Calculated properties

At the LDA on r²SCAN geometries level, slip by 1/3[112̄0] on the (0001) plane in AuSn [P6₃/mmc, no. 194] (interplanar spacing 1.40 Å at the slip plane) (remark: not checked against measurements) shows an unstable stacking fault energy γ_usf with relaxation only normal to the slip plane of 782 mJ/m².
According to r²SCAN, slip by 1/2[1-10] on (111) in BAs [F-43m] (in the shuffle set, with 2×10²⁰ free electrons per cm³) (remark: not checked against measurements) has an unstable SFE with both in-plane and out-of-plane relaxation of 2851 mJ/m² and a normalized displacement at the GSFE curve maximum, with sideways relaxation also allowed of 0.5.
According to PBEsol on r²SCAN geometries, slip by 1/2[11̄0] on the (111) plane in GaP [F4̄3m, no. 216] (shuffle set, free-hole concentration of 2×10²⁰ cm⁻³) (remark: not checked against measurements) has an unstable stacking fault energy γ_usf with relaxation only normal to the slip plane of 1375 mJ/m².
At the LDA on r²SCAN geometries level, slip by 1/2[1-10] on (111) in Si [Fd-3m] (in the shuffle set, with 10×10²⁰ free holes per cm³) (remark: not checked against measurements) shows an unstable stacking fault energy γ_usf with relaxation only normal to the slip plane of 1437 mJ/m².